DFT results

Within DFT-r2SCAN, diffusion of interstitial nitrogen in Al1 C1 V2 (space group P63/mmc) (top of the 3D migration barrier, 6-fold V-coordinated N, host C off-lattice) is found to have a shortest nitrogen-vanadium distance of 1.95 Å and a distance from N to the nearest ideal C lattice site (vacant) of 0.07 Å.